Calculated properties

Q: What does hybrid DFT (HSE06) give for a trigonal Au4Y2Mg3(10-10) slab (space group P-3m1) (slab thickness = 12.3 Å) (remark: doubtful: the cell's symmetry or starting geometry may have kept it from a lower structure)?
A: The near-Fermi-level density of states (DOS, window half-width ≈ 0.2 eV) is 0.460 states/eV per atom.